monoclinic HfO2 (P2_1/c, monoclinic), carbon interstitial, net spin 0 μB at charge +4 and 1 μB at charge +3, in a metastable form at charge +3
functional: HISS + one-dimensional multiphonon theory with HSE06 coupling
remark: one charge is never the lowest (negative U); the carrier changes its orbital on the way; from an extrapolated curve; near or past the s-wave limit, so it only shows fast capture; such values missed their lab check badly, and real capture can be far faster
direct multiphonon capture cross-section at 300 K (electron capture at charge +4): 5e-13 cm²

MoSi2 (I4/mmm, tetragonal), C11b structure, in biaxial tension in (001), equal strains in the plane, free along its normal
functional: r2SCAN
mean in-plane true stress (at 0.8% biaxial strain): 3.86 GPa
mean in-plane true stress (at 2% biaxial strain): 9.18 GPa
mean in-plane true stress (at 4% biaxial strain): 16.8 GPa
mean in-plane true stress (at 6% biaxial strain): 22.9 GPa
mean in-plane true stress (at 8% biaxial strain): 27.7 GPa
mean in-plane true stress (at 10% biaxial strain): 31.2 GPa

amorphous gallium zinc oxide (Ga:Zn = 5:1 in atomic ratio) with interstitial hydrogen, 174-atom sample no. 4
functional: HSE06 + transition-state theory with r2SCAN prefactors
remark: a learned potential made the glass; the activation energy is too high, to judge by measurements
log10 of the defect's diffusivity in cm²/s (charge +1, at 100 °C): -22.3
log10 of the defect's diffusivity in cm²/s (charge +1, at 200 °C): -17.7
log10 of the defect's diffusivity in cm²/s (charge +1, at 300 °C): -14.8
log10 of the defect's diffusivity in cm²/s (charge +1, at 400 °C): -12.7

monoclinic HfO2(010) between Mo(110) electrodes, model's only Hf atom bonded to four O and two Mo in the monoclinic HfO2(010) in a stack
functional: PBEsol on r2SCAN geometries
remark: atoms' shifts narrowly missed their lab check; one small model of the interface; the shift's zero is unsure by a few tenths of an eV; the frozen core made Hf's shifts 21% too large in test molecules
initial-state Hf 4f binding-energy shift (relative to the mean line 3 to 5.5 Å from the metal in the monoclinic HfO2(010)): -0.42 eV

surface-bound NO layer on (010)-oriented ScSi with scandium–silicon termination (unit cell with c < a < b), 1.16 nm² cell
functional: optB88-vdW//rev-vdW-DF2
remark: not checked against measurements; the surface itself rearranges; lies above a mixture of thinner and denser layers in rev-vdW-DF2; the program warned about an electronic state
mean adsorption energy per adsorbate (negative if bound) (5.2 per nm²): -3.49 eV

methyl-terminated amorphous SiO2 with residual OH (2.8 Si-CH3 and 1.4 OH per nm²), a model of SiOCH, reaction O-H* + Hf(NMe2)4 → O-Hf(NMe2)3* + HNMe2 (Hf(NMe2)4 = tetrakis(dimethylamido)hafnium) at a full inhibitor layer of bis(dimethylamino)dimethylsilane (bound by SiMe2(NMe2)2 + H* → SiC4H12N* + C2H7N; 0.7 per nm²), 1.45 nm² cell
functional: ωB97M-V//r2SCAN+rVV10
remark: not checked against measurements; one patch of a glass that a learned potential made; the slab may have a lower form; the top may be a constrained point on the way into the layer
transition-state energy (relative to the separated reactants): -0.36 eV

fragmentation of gaseous SiH3(NC4H8) into SiH3 and NC4H8⁻ upon electron capture, ligand: pyrrolidino
functional: r2SCAN-D4//ωB97X-D3(BJ)
remark: not checked against measurements
thermochemical threshold energy at 0 K: 2.94 eV

layered hexagonal GaN alloyed with La (16.7% of the cation sublattice), flat layers imposed, clamped to the wurtzite phase's (0001) plane at +1% biaxial strain, one quasi-random Ga40La8N48 cell
functional: r2SCAN+rVV10
effective coordination number of Ga: 3.3
mean bond length of Ga: 1.907 Å
effective coordination number of La: 4.1
mean bond length of La: 2.354 Å
effective coordination number of N: 2.9
mean bond length of N: 1.910 Å

reaction of the F⁻ anion with Ge(SiH3)(OH)2–SiH3 (model compound for SiGe) that cleaves the Ge–Si linkage in water, 3 further explicit waters, etchant at 1 mol/L, associative path
functional: PBE0-D3(BJ)/SMD//B3LYP-D4
remark: this method missed its lab check
Gibbs energy of the product complex relative to the separated reactants (25 °C): 25.2 kJ/mol

dissociative attachment process e + SiH3Br → H⁻ + SiH2Br in the gas phase
functional: PBE0-D3(BJ)//ωB97X-D3(BJ)
remark: not checked against measurements
thermochemical threshold energy at 0 K: 3.07 eV

Si(100)-(2×1), with one Cl on each dimer atom, reaction Cl* + Si2H6 → SiH3* + SiH3Cl, 1.18 nm² cell
functional: r2SCAN+rVV10
remark: not checked against measurements; the gaseous product is hardly bound there
reaction energy (from the separated reactants to the adsorbed products): -0.19 eV

bare Ru(0001), reaction Hf(NMe2)4 → Hf(NMe2)3* + NMe2* (Hf(NMe2)4 = tetrakis(dimethylamido)hafnium) at a full inhibitor layer of trimethoxy(propyl)silane (bound by Si(nPr)(OMe)3 → SiC6H15O3* + ½ H2; 1.9 per nm²), 1.57 nm² cell, gas at 10 Pa
functional: transition-state theory on r2SCAN+rVV10
remark: not checked against measurements; from a constrained structure, not a true saddle; the final products' energy is unknown; with estimated vibrations
log10 of the net rate per site in s⁻¹, ignoring competing reactions (150 °C): -28.3
log10 of the net rate per site in s⁻¹, ignoring competing reactions (250 °C): -24.2
log10 of the net rate per site in s⁻¹, ignoring competing reactions (350 °C): -21.4

am-InGaZnO4, O atom (bonded to 2 In and 2 Zn; 3.19 Å from the defect) at an O vacancy (charge +2; the missing O was bonded to 2 Ga and 1 Zn; nearest metals Ga at 2.3 Å, Zn at 2.6 Å, Ga at 3.0 Å, Ga at 3.4 Å and Zn at 3.4 Å)
functional: LAK on r2SCAN geometries
remark: such values missed their lab check; a learned potential made the glass
quadrupole coupling C_Q of ¹⁷O: 1.67 MHz

oxidation of the Si–Ge bond in the SiGe cluster model Si(GeH3)2F-GeH3 by H2O2 in aqueous solution, 3 further explicit waters, etchant at 1 mol/L, multistep oxidation
functional: PBE0-D3(BJ)/SMD//B3LYP-D4
remark: this method missed its lab check
Gibbs energy of the reactant complex relative to the separated reactants (25 °C): 30.3 kJ/mol
Gibbs energy of the intermediate relative to the separated reactants (adduct, 25 °C): 55.3 kJ/mol
Gibbs energy of the second transition state relative to the separated reactants (Ge-O forms, Si-Ge breaks and O-O breaks, 25 °C): 84.2 kJ/mol
Gibbs energy of the product complex relative to the separated reactants (25 °C): -403.8 kJ/mol

gas-phase dissociative ionization e⁻ + MoCl4(PMe3)2 → MoCl4(PMe3) + PMe3⁺ + 2 e⁻
functional: B2GP-PLYP-D3(BJ)//ωB97X-D3(BJ)
remark: not checked against measurements
thermochemical threshold energy at 0 K: 9.18 eV

gas-phase ion-pair formation e⁻ + WOCl4(NCMe) → WOCl4⁻ + MeCN⁺ + e⁻, NCMe: acetonitrile
functional: ωB97M-V//ωB97X-D3(BJ)
remark: not checked against measurements
thermochemical threshold energy at 0 K: 8.72 eV

amorphous 2:1:1 indium-gallium-zinc oxide, O atom (of a hydroxyl; neighbours In at 2.10 Å (which has 5 O), In at 2.17 Å (5 O), In at 2.27 Å (6 O); H at 0.997 Å; 1.0 Å from the defect) at interstitial H (charge +1; as a hydroxyl; nearest metals In at 2.4 Å, In at 2.5 Å, Ga at 2.6 Å, In at 2.8 Å and In at 3.0 Å)
functional: r2SCAN
remark: such values missed their lab check; a learned potential made the glass
quadrupole coupling C_Q of ¹⁷O: -4.89 MHz
field-gradient asymmetry η: 0.80

clean (100)-oriented TiN surface, reaction RuCp2 → C10H9Ru* + H* (by C-H scission, on the surface's metal atoms; RuCp2 = bis(cyclopentadienyl)ruthenium) at a full inhibitor layer of acetic acid (bound by AcOH → C2H3O2* + ½ H2; 5.6 per nm²), 1.78 nm² cell, gas at 10 Pa
functional: transition-state theory on optB88-vdW//r2SCAN+rVV10
remark: not checked against measurements; from a constrained structure, not a true saddle; with estimated vibrations
log10 of the rate constant of the reaction from the adsorbed state in s⁻¹ (250 °C): -33.4

gas-phase dissociation MoMeCl4⁺ (rearranged) → MoMeCl3 + Cl⁺
functional: ωB97M-V//ωB97X-D3(BJ)
remark: not checked against measurements
dissociation energy at 0 K: 7.02 eV

planar-constrained hexagonal h-AlN with 8.33% of the cations replaced by Zn and 8.33% by Hf, stress-free, one quasi-random Al40Zn4Hf4N48 cell
functional: r2SCAN+rVV10
effective coordination number of Al: 4.5
mean bond length of Al: 1.948 Å
effective coordination number of Zn: 4.7
mean bond length of Zn: 2.075 Å
effective coordination number of Hf: 4.8
mean bond length of Hf: 2.070 Å

reaction MoO(Cp)* → Mo(Cp)* + O* on Mo(321)
functional: RPBE//rev-vdW-DF2
activation barrier from the adsorbed reactant: 0.57 eV

gaseous IrCp(thf)⁺, doublet, cation of: (cyclopentadienyl)(tetrahydrofuran)iridium
functional: ωB97X-D3(BJ)
Hirshfeld charge on the Ir atom: 0.23 e
Hirshfeld charge on the cyclopentadienyl ligand: 0.36 e
Hirshfeld charge on the tetrahydrofuran ligand: 0.41 e
Hirshfeld spin population on the Ir atom: 0.76
Hirshfeld spin population on the cyclopentadienyl ligand: 0.20
Hirshfeld spin population on the tetrahydrofuran ligand: 0.04

the aqueous cleavage of the Si-Si bond of Si(OH)3-SiH3 (a cluster model of silicon) by OH⁻, 1 further explicit water, etchant at 1 mol/L, associative path
functional: r2SCAN-D4/SMD//B3LYP-D4
remark: this method missed its lab check; with so few waters the separated reactants lie too high, so the etchant seems too reactive
Gibbs energy of the reactant complex relative to the separated reactants (25 °C): -37.1 kJ/mol
Gibbs energy of the first transition state relative to the separated reactants (Si-O forms and H transfer, 25 °C): 11.1 kJ/mol
Gibbs energy of the first intermediate relative to the separated reactants (adduct, 25 °C): -16.5 kJ/mol
Gibbs energy of the second transition state relative to the separated reactants (Si-Si breaks, 25 °C): -13.4 kJ/mol
Gibbs energy of the second intermediate relative to the separated reactants (with the bond broken and a new group on the center, 25 °C): -55.9 kJ/mol
Gibbs energy of the third transition state relative to the separated reactants (H transfer, 25 °C): -48.2 kJ/mol

CH3CH2CH2C(ads) → CH3CH2CHC(ads) + H(ads) on the Ir(111) surface
functional: r2SCAN+rVV10//rev-vdW-DF2
remark: not checked against measurements
reaction energy (each species adsorbed separately): -0.13 eV

amorphous 3:1:1 indium-gallium-zinc oxide, metal with a share of the trapped electrons at interstitial H (charge -1; with two electrons trapped on metals)
functional: r2SCAN ΔSCF
remark: not checked against measurements; a learned potential made the glass; without the cell's charged background, about 0.2 eV higher per unit of positive charge; most sites may ionize in a larger cell; some sites include a lasting rearrangement of the glass; most sites are probably less stable than at charge +1
core-level Ga 2p binding-energy shift (relative to its element's mean in the defect-free film, mean over 5 sites where that is Ga): -0.65 eV
core-level Ga 2p binding-energy shift (relative to its element's mean in the defect-free film, lowest of 5 sites where that is Ga): -0.87 eV
core-level Ga 2p binding-energy shift (relative to its element's mean in the defect-free film, highest of 5 sites where that is Ga): -0.22 eV

amorphous In-Ga-Zn oxide (In:Ga:Zn = 1:4:1), O atom (bonded to 4 Ga; 3.94 Å from the defect) at an O vacancy holding one H (charge -1; as H on metal; the missing O was bonded to 3 Ga; nearest metals Ga at 1.5 Å, Ga at 1.6 Å, Ga at 2.1 Å, Ga at 2.7 Å and Ga at 3.4 Å)
functional: r2SCAN
remark: not checked against measurements; a learned potential made the glass; metals trap two of the electrons, and in HSE06 such forms are almost never as stable as charge +1; without the cell's charged background, about 0.2 eV higher per unit of positive charge; with the core hole its sign may differ
initial-state O 1s binding-energy shift (relative to its element's mean in the defect-free film): 0.41 eV
initial-state O 1s binding-energy shift (relative to the same atom without the defect): -0.13 eV

amorphous Ta2O5 surface with an OH density of 4.7 nm⁻², reaction C3H9OSi* + H* → C3H10OSi at a full inhibitor layer of (dimethylamino)trimethylsilane (bound by SiMe3(NMe2) + H* → SiC3H9* + C2H7N; 3.9 per nm²), 1.27 nm² cell
functional: transition-state theory on r2SCAN+rVV10
remark: this method missed its lab check on layers' densities and losses; one patch of a glass that a learned potential made; the loss may only thin the layer; the slab has a lower form
log10 of the net rate per site in s⁻¹, ignoring competing reactions (150 °C): -0.4
log10 of the net rate per site in s⁻¹, ignoring competing reactions (250 °C): 2.1
log10 of the net rate per site in s⁻¹, ignoring competing reactions (350 °C): 3.8
log10 of the net rate per site in s⁻¹, ignoring competing reactions (450 °C): 5.0

(21-31) twin boundary of TiB2 with the AlB2 structure
functional: PBEsol + Landauer transport
remark: the same calculation in r2SCAN missed its lab check on pure metals' clean boundaries; its magnetic state is unsure
specific resistance of one spin channel alone (spin up): 8.80 fΩ m²
specific resistance of one spin channel alone (spin down): 10.2 fΩ m²

vacuum-separated ZrO2 (-111) slab containing 5 cation layers and constructed from the monoclinic structure (space group P21/c), with 1 HCl taken up on each face per 44 Å² cell
functional: r2SCAN+rVV10
remark: not checked against measurements
surface energy (mean of both faces, relative to the crystal and free HCl at 0 K): 0.58 J/m2
energy relative to the bulk monoclinic (P21/c) phase and free HCl at 0 K: 161.8 meV per cation
energy change from the bare film (per HCl taken up, negative if favorable): -2.156 eV

pre-reactive complex for the protonolysis reaction ZnCl2 + N2H4 → Zn(NH2NH)Cl + HCl in the gas phase, singlet
functional: PBE0-D3(BJ)//ωB97X-D3(BJ)
remark: not checked against measurements
enthalpy at 298 K relative to the separated reactants: -99.9 kJ/mol

gas-phase dissociative ionization e⁻ + Nb(NMe2)4 → Nb(NMe2)3⁺ + NMe2 + 2 e⁻
functional: PBE0-D3(BJ)//ωB97X-D3(BJ)
remark: not checked against measurements
thermochemical threshold energy at 0 K: 8.52 eV

an As dangling bond (backed by three Ga) near the interface of HfO2 on GaAs(110), 1.2 Å into the GaAs from interface 2, the lower (110) face of GaAs against HfO2, total charge 0, reaction: As• + H2 → As-H + H
functional: RPBE + transition-state theory with a kT/h prefactor
remark: one path at one site in one model; the released atom ends up bonded, not free; not checked against measurements
log10 of the zero-point-corrected forward rate per second (at 125 °C): 6.0
log10 of the zero-point-corrected forward rate per second (at 400 °C): 9.0
log10 of the zero-point-corrected reverse rate per second (at 125 °C): 7.4
log10 of the zero-point-corrected reverse rate per second (at 400 °C): 9.9